Simulation summary

Crystal; Space group; Theory; CIELAB lightness L*; a* value; Color parameter b*; Chroma (C*ab)
Ag2SbSe2S; Cmc21; r²SCAN+rVV10; 59; -5; -9; 10
Y-Ru-Au compound Y3Ru2Au; P4/mmm, No. 123; DFT (r2SCAN); 75; -1; 5; 5
ZrZn2Sn; P4/mmm; DFT (r2SCAN); 78; -2; -1; 2
Hf2Ru5B4; Pbam; DFT (r2SCAN); 75; 1; -1; 1